DFT results

clean monoclinic ZrO2(-111) surface, surface Zr atom (bonded to 6 O, and to O of the adsorbate; 1.3 Å below the adsorbate-free surface's top heavy atom) beside intact adsorbed H2O, adsorbed at a surface density of 0.75 × 10¹⁴ per cm² | HSE06 ΔSCF on r2SCAN+rVV10 geometries (remark: its lab check passed, but had no case like this; its calibration, in a metal, may not carry over; at best metastable, as a reacted form is lower; less sure for a transition metal in a compound) | E_B(Zr 3d5/2) (adsorbate-free surface E_vac = 0, calibrated to one experimental line) 186.86 eV
pristine p(2×2)-reconstructed Ge(100) with buckled dimers, Zr atom (in C6H18N3Zr; bonded to 3 N, and to 2 Ge of the surface) of the adsorbed product of the step Zr(NMe2)4 → Zr(NMe2)3* + NMe2*, adsorbed at a surface density of 0.78 × 10¹⁴ per cm² | r2SCAN ΔSCF on r2SCAN+rVV10 geometries (remark: its lab check passed, but had no case like this; its calibration, in a metal, may not carry over; the product may have lower forms; less sure, as electrons probably drifted into a level that the hole pulls down; less sure for a transition metal in a compound) | E_B(Zr 3d5/2) (adsorbate-free surface E_vac = 0, calibrated to one experimental line) 185.40 eV